Computed values

At the r2SCAN+U+rVV10 level, Cs4Mn3SnBr12 in Im-3m shows a net magnetization of 0.00 μB per atom.
According to r2SCAN+U, iron(II) titanate (FeTiO3) in Cc, No. 9 has a net magnetization of 0.00 μB per atom.
At the DFT (r2SCAN) level, CrPdP in P-62m, No. 189 shows a net magnetization of 1.06 μB per atom.
At the DFT (r2SCAN) level, Am3TaO7 in Cmcm, No. 63 shows a net magnetization of 1.64 μB per atom.